Computed values

formula, case, theory, remark, 3rd highest harmonic vibrational frequency of the guest (sheet fixed) [cm-1], "4th highest normal-mode frequency of the guest in the harmonic, frozen-sheet approximation [cm-1]", "harmonic wavenumber of the guest with the sheet held still (5th highest mode, negative if imaginary) [cm-1]", imaginary frequency νi of the reaction-coordinate mode (fixed membrane) [cm-1]
one N2 molecule on free-standing monolayer h-BN with a ten-atom hole (two fused rings) whose 8 rim atoms each carry one H, "the relaxed defect's two sides differ, and one is called the upper, at the transition state for passing through", r2SCAN+rVV10, within the noise, 94, 85, -16, 62